Simulation summary

PBEsol ΔSCF on r2SCAN geometries gives N replacing O in monoclinic HfO2 (space group P21/c) (charge -1, on the O site with 4 Hf at 2.14 to 2.25 Å, atom: Hf with 6 O at 2.06 to 2.26 Å and 1 N at 2.12 Å, 2.1 Å from the defect) (remark: such values missed their lab check, which had only other elements; the frozen core may make Hf's shifts 10 to 20% too large) a Hf 4f XPS chemical shift relative to the defect-free host of -0.59 eV.

PBEsol ΔSCF on r2SCAN geometries gives a Hf atom (bonded to 7 O at 2.07 to 2.48 Å and 1 Cl at 2.76 Å; bonded to the added Cl; 3.4 Å into the amorphous HfO2 from the electrode's outer plane) at Cl on O's site (2.3 Å into the amorphous HfO2 from the electrode's outer plane) in a stack of amorphous HfO2 between TiN(001) electrodes with 5.2 more O per nm² (remark: atoms' shifts narrowly missed their lab check; one small model of the interface; the stack has a lower, rebuilt form; the frozen core made Hf's shifts 21% too large in test molecules) a Hf 4f core-level shift relative to the same atom in the defect-free structure of -0.05 eV, a ΔEB^initial(Hf 4f) vs. the same atom without the defect of 0.00 eV and a contribution of final-state screening to the hafnium 4f XPS shift compared with the same atom without the defect of -0.05 eV.